Calculated properties

Task: estimate the TASK result for a Si vacancy near the interface in a HfO₂/SiO₂/Si₀.₇₅Ge₀.₂₅(001) stack, Si₀.₇₅Ge₀.₂₅ strained to Si (3.1 Å into the Si0.75Ge0.25 from interface 4, the lower (001) face of Si0.75Ge0.25 against SiO2, at a site bonded to 2 Ge + 2 Si) (remark: one site in one model; one charge is only metastable; a nearby site is lower; a lower state of another sort isn't counted; not converged with the cell's size; the same calculation in HSE06 missed its lab check).
Answer: (+1/0) charge transition level above the VBM of Si₀.₇₅Ge₀.₂₅ -0.24 eV

Task: estimate the HSE06 result for a Si vacancy near the interface of SiO2 on Si0.75Ge0.25(110) strained to Si (8.7 Å into the Si0.75Ge0.25 from interface 1, at a site bonded to 3 Ge + 1 Si) (remark: one site in one model; one charge is only metastable; this method missed its lab check).
Answer: (-2/-3) charge transition level above the VBM of Si₀.₇₅Ge₀.₂₅ 1.20 eV, (-2/-3) charge transition level below the CBM of Si₀.₇₅Ge₀.₂₅ -0.31 eV, (-2/-3) charge transition level above the VBM of amorphous SiO₂ 5.03 eV and conduction band minimum of amorphous SiO₂ minus the (-2/-3) charge transition level 2.44 eV

Task: estimate the TASK result for N on Si's site near the interface of pseudomorphic Si0.75Ge0.25 on Si(001) (0.3 Å into the Si from interface 1) (remark: one site in one model; the same calculation in HSE06 missed its lab check).
Answer: (0/-1) charge transition level above the VBM of Si₀.₇₅Ge₀.₂₅ 0.52 eV